Calculated properties

When technetium replacing hafnium in monoclinic hafnium oxide (charge -1, spin 1, about C1 symmetry, nucleus: Tc with 6 O at 2.00 to 2.23 Å, part of the defect and with the most spin) is calculated with PBEsol on HSE06 geometries (remark: transition-metal guests' couplings missed their lab check; the orbital term is left out, and may be large), the isotropic ⁹⁹Tc hyperfine coupling a is -232 MHz and the ⁹⁹Tc dipolar hyperfine constant b (A∥ = a + 2b) is 73.6 MHz.

We ran r2SCAN on HSE06 geometries on technetium replacing indium in cubic indium oxide (charge +1, spin 3/2, on the In site with 6 O at a mean 2.18 Å, about S6 symmetry, nucleus: Tc with 6 O at 2.04 Å, part of the defect and with the most spin) (remark: transition-metal guests' couplings missed their lab check; the orbital term is left out, and may be large) and found that its isotropic ⁹⁹Tc hyperfine coupling a is -306 MHz and its ⁹⁹Tc dipolar hyperfine constant b (A∥ = a + 2b) is 6.24 MHz.

When technetium replacing titanium in tetragonal strontium titanate (space group I4/mcm) (charge +1, spin 1, about C1 symmetry, nucleus: Tc with 6 O at 1.89 to 2.01 Å, part of the defect and with the most spin) is calculated with HSE06 (remark: transition-metal guests' couplings missed their lab check; some of the distortion may be the host's own; the orbital term is left out, and may be large), the isotropic ⁹⁹Tc hyperfine coupling a is -330 MHz and the ⁹⁹Tc dipolar hyperfine constant b (A∥ = a + 2b) is 65.9 MHz.